Simulation summary

[r²SCAN] Y2Sc6Zr [P6/mmm]: EFG asymmetry parameter η at the Zr site = 0.20
[r2SCAN+rVV10] AuSb2S2 [P21/m]: bulk modulus (K) = 9.8 GPa, universal anisotropy index (5G_V/G_R + K_V/K_R − 6) = 19
[r²SCAN] F interstitial at the NiSi/Si interface with NiSi(010) ∥ Si(001), 0.84×10¹⁴ per cm² (remark: another sort of site lies lower; an idealized interface; this method failed its lab check): ΔE_seg (bulk Si → interface) = -1.26 eV, interfacial segregation energy relative to bulk NiSi = -2.85 eV, change in the conduction-band Schottky barrier with dopant segregation (doped − undoped) = -0.06 eV
[r²SCAN] IrYLa2Ca [P4/mmm]: La quadrupolar coupling constant C_Q (absolute value) = 33.2 MHz, highest nuclear quadrupole resonance frequency of lanthanum = 6.84 MHz, EFG tensor eigenvalue V_zz for Ir = -26.0 ×10²¹ V/m², EFG asymmetry parameter η at the Ir site = 0.00
[r2SCAN+SOC] Nb2FeRu5B2 [P4/mbm]: magnetocrystalline anisotropy energy per unit volume = 0.22 MJ/m³, magnetocrystalline anisotropy energy = 0.18 meV per magnetic atom
[HSE06+SOC] CsTh2P3O12 [C2/c], p-type carriers: highest power factor normalised by the relaxation time at 600 K = 9.7 ×10¹⁰ W/(m K² s), highest power factor normalised by the relaxation time at 900 K = 11 ×10¹⁰ W/(m K² s)
[r²SCAN] Pt2Pd3Fe3 [Cmmm]: EFG tensor eigenvalue V_zz for Pt = -5.28 ×10²¹ V/m², EFG asymmetry parameter η at the Pt site = 0.84
[r2SCAN+rVV10 with HSE06 band edges] monolayer BiOI on VSe2 (remark: this method failed a lab check: a barrier's change between two contacts, against spectra): n-type Schottky barrier height = 0.27 eV
[r²SCAN] Pd3VTe4 [P-43m]: Curie temperature T_C = 257 K, magnetic ordering temperature in the mean-field approximation = 356 K, Curie-Weiss temperature θ_CW = 356 K, spin-wave bandwidth = 175 meV
[HSE06+SOC] Mg2BiYO6 [R3], p-type carriers (remark: The holes are so heavy that they may hop rather than move in bands, which the calculation assumes): Seebeck coefficient at 300 K and a carrier concentration of 1e+18 cm⁻³ = 836 μV K⁻¹, Seebeck coefficient at 300 K and a carrier concentration of 1e+19 cm⁻³ = 638 μV K⁻¹, Seebeck coefficient at 300 K and a carrier concentration of 1e+20 cm⁻³ = 440 μV K⁻¹, Seebeck coefficient at 300 K and a carrier concentration of 1e+21 cm⁻³ = 243 μV K⁻¹
[HSE06, corrected for spin-orbit coupling] ErAu [Pm-3m]: ΔH_f = -0.90 eV/atom
[HSE06+SOC] zinc sulphide [P3m1], p-type carriers: Seebeck coefficient at 600 K and a carrier concentration of 1e+18 cm⁻³ = 659 μV K⁻¹, Seebeck coefficient at 600 K and a carrier concentration of 1e+19 cm⁻³ = 462 μV K⁻¹, Seebeck coefficient at 600 K and a carrier concentration of 1e+20 cm⁻³ = 271 μV K⁻¹
[r²SCAN] RhSrTeO6 [P312]: rms vibrational amplitude of strontium along a single axis at T = 298 K = 0.087 angstrom, rms vibrational amplitude of rhodium along a single axis at T = 298 K = 0.065 angstrom, rms vibrational amplitude of tellurium along a single axis at T = 298 K = 0.065 angstrom, rms vibrational amplitude of oxygen along a single axis at T = 298 K = 0.090 angstrom
[r2SCAN with hybrid band edges] amorphous NbYO4 on 4H-SiC (remark: a learned potential made the glass; this method failed a lab check: barrier for electrons): CBM of NbYO4 relative to 4H-SiC = -0.13 eV
[r²SCAN] Cu2HgSiSe2S2 [Fmm2]: root-mean-square displacement of silicon atoms along a at 298 K = 0.091 angstrom, √⟨u_b²⟩ of Si at 298 K = 0.088 angstrom, root-mean-square displacement of silicon along the c axis at 298 K = 0.088 angstrom, root-mean-square displacement of selenium atoms along a at 298 K = 0.108 angstrom, √⟨u_b²⟩ of Se at 298 K = 0.096 angstrom, root-mean-square displacement of selenium along the c axis at 298 K = 0.098 angstrom
[r2SCAN with HSE06 band edges] anatase (titania), Si in an interstitial position (Si_i) (remark: further charges may be stable): charge-state transition level (+3/+4) referenced to the VBM = 3.57 eV, charge-state transition level (+3/+4) under the CBM = 0.07 eV, charge-state transition level (+2/+3) referenced to the VBM = 3.60 eV, charge-state transition level (+2/+3) under the CBM = 0.04 eV, charge-state transition level (+1/+2) referenced to the VBM = 3.62 eV, charge-state transition level (+1/+2) under the CBM = 0.02 eV